Simulation summary

We ran r2SCAN+rVV10 on RbAgSe in P6_3/mmc and found that its mean electron mass is 0.11 electron masses.
When chalcopyrite BeSiN2 in I-42d is calculated with DFT (r2SCAN), the mean electron mass is 0.36 electron masses.
When K2GeSe4 in P21/c is calculated with r2SCAN+rVV10, the mean electron mass is 4.20 electron masses.
We ran hybrid DFT (HSE06) on 4H-BaRuO3 in P63/mmc and found that its mean electron mass is 0.98 electron masses.
When Ag2Ti4O9 in C2/m is calculated with DFT (r2SCAN), the mean electron mass is 3.80 electron masses.
We ran r2SCAN+rVV10 on K2OsBr2Cl4 in C2/m and found that its mean electron mass is 7.40 electron masses.
When Rb4PdP2S8 in P-1 is calculated with r2SCAN+rVV10, the mean electron mass is 3.80 electron masses.
When CsK2BSe3 in Pmmn is calculated with r2SCAN+rVV10, the mean electron mass is 0.45 electron masses.